Calculated properties

fluorinated monoclinic HfO$_{2}$(001) surface with 7.6 bridging F atoms per nm², surface O atom (bonded to H and 2 Hf; 0.1 Å below the adsorbate-free surface's top heavy atom) beside reacted hexafluoroacetylacetone (enol) (split into C5HF6O2 (on Hf) and H (on O)), coverage 0.95 per nm² by PBEsol ΔSCF on r2SCAN+rVV10 geometries (remark: its lab check passed, but had no case like this; one of several forms of this termination; the surface is metastable, as it has a lower form; other products may be lower) -> O 1s core-level binding energy (CLBE, from the surface's pre-adsorption vacuum level, aligned to one measured peak) 538.32 eV, O 1s binding energy shift relative to the substrate peak 1.80 eV
monoclinic ZrO$_{2}$($\bar{1}$11) hydroxylated to 4.5 bridged OH groups/nm², O atom (bonded to C, and to Zr of the surface) of intact adsorbed tBuCOOH, coverage 0.75 per nm² by PBEsol ΔSCF on r2SCAN+rVV10 geometries (remark: its lab check passed, but had no case like this; at best metastable, as a reacted form is lower) -> O 1s core-level binding energy (CLBE, from the surface's pre-adsorption vacuum level, aligned to one measured peak) 537.15 eV, O 1s binding energy shift relative to the substrate peak 2.32 eV
amorphous Al$_{2}$O$_{3}$ bearing 7.2 OH groups per square nanometer, surface O atom (bonded to H and 2 Al; donating an H bond to O; 3.4 Å below the adsorbate-free surface's top heavy atom) beside intact adsorbed Hf(MeCp)2Me(OMe), coverage 0.45 per nm² by PBEsol ΔSCF on r2SCAN+rVV10 geometries (remark: its lab check passed, but had no case like this; one small patch, and a learned potential made the glass; the surface is metastable, as it has a lower form; a bond of the surface opens) -> O 1s core-level binding energy (CLBE, from the surface's pre-adsorption vacuum level, aligned to one measured peak) 536.79 eV, O 1s binding energy shift relative to the substrate peak 0.75 eV